Simulation summary

Q: What does PW6B95-D3(BJ)//ωB97X-D3(BJ) give for the gas-phase protolysis WH2Cp2 + CH3OH → WH2(CH3O)Cp + CpH (remark: the same calculation in ωB97M-V missed its lab check on transition metals' reaction enthalpies)?
A: The ΔH_rxn at 298 K is 133.5 kJ/mol.

Q: What does r²SCAN + T-matrix and Boltzmann transport give for interstitial Ni in monoclinic HfO2 (space group P21/c) (charge +2, no free-carrier scattering, 1e20 defects/cm³, averaged over directions) (remark: this method missed its lab check on dopants that give free carriers; the defect's scattering is probably a little low; the host's anharmonic force constants fit less well than usual)?
A: The κ_L (300 K, massless defect, IFC perturbation only) is 11.3 W/m-K.

Q: What does HSE06-D3(BJ) give for the band of the O-H stretch of OH bonded to Si (4 modes per cell) on α-cristobalite SiO2(101) with 4.9 single silanols per nm² (1.6 nm² cell)?
A: The mean bond distance of the stretching bonds is 0.960 Å.

Task: estimate the r²SCAN ΔSCF on r²SCAN+rVV10 geometries result for a surface Zn atom (bonded to 3 O, and to C of the adsorbate; 0.9 Å below the adsorbate-free surface's top heavy atom) beside intact adsorbed GaEt3 on bare a-InGaZnO4 surface (coverage = 0.86/nm2) (remark: its lab check passed, but had no case like this; one small patch, and a learned potential made the glass; partly dissociated, with a bond stretched by over 18%; at best metastable, as a reacted form is lower).
Answer: ΔE_B(Zn 2p3/2) relative to the substrate line 0.49 eV, Zn 2p3/2 CLS in the initial-state approximation, relative to the substrate peak 0.61 eV and screening component of the substrate-referenced zinc 2p3/2 binding-energy shift -0.12 eV